When Ba1 Ra1 Se2 [R-3m, rhombohedral] is calculated with optB88-vdW, the ΔE_f is -2.12 eV/atom.

We ran rSCAN on Pt2 Sn1 Sr1 Ti1 [I-4m2, tetragonal] and found that its density of states N(E) averaged over approximately E_F ± 0.2 eV is 0.707 states/eV per atom.